Crystal & Case & Functional & Remark & Result \\
\hline
a free-standing (001) film of 3 cation layers cut from tetragonal (P42/nmc) Hf0.5Zr0.5O2 & indexed on a 3.6 × 3.6 × 5.2 Å cell, Hf and Zr in alternate planes, bare & HSE06 on r2SCAN+rVV10 geometries & this method missed its lab check; the k-mesh can miss a band edge & E_vac − E_VBM(bulk) averaged over both surfaces 8.71 eV \\
a free-standing (001) film of 6 cation layers cut from polar orthorhombic (Pca21) HfO2 & polar axis c, with 2 H2O taken up on each face and 1 × (H⁺ taken off on the positive face and H⁺ added on the negative face) per 26 Å² cell & one-shot HSE06 on r2SCAN+rVV10 orbitals and geometries & not checked against measurements; sensitive to the arrangement of H; the k-mesh can miss a band edge & IE (positive polar face) 6.80 eV; ionisation energy I of the surface with negative bound charge 6.03 eV; depth of the conduction band minimum below the vacuum level of the positive polar face 1.41 eV; E_vac − E_CBM at the negative polar face 0.65 eV; calculated Eg (counting any surface states) 5.38 eV \\
a free-standing (001) film of 6 cation layers cut from polar orthorhombic (Pca21) ZrO2 & polar axis c, 1×2 cell, with 1 × (F⁻ added on the positive face and O replaced by F on the negative face) per 53 Å² cell & r2SCAN+rVV10 & not checked against measurements; the k-mesh can miss a band edge & IE (positive polar face) 8.17 eV; ionisation energy I of the surface with negative bound charge 7.71 eV; depth of the conduction band minimum below the vacuum level of the positive polar face 4.13 eV; E_vac − E_CBM at the negative polar face 3.68 eV; calculated Eg (counting any surface states) 4.03 eV \\